Computed values

Within ωB97M-V/SMD//B3LYP-D4 with no outer waters, the aqueous [La(OH)(H2O)7]²⁺ ion (spin singlet, dodecahedral coordination) is found to have a La partial atomic charge (IAO) of 1.71 e, an average IAO charge per water ligand of 0.13 e, a net charge of the coordinated OH group in the intrinsic atomic orbital basis of -0.64 e and a maximum hydrogen IAO charge of 0.427 e.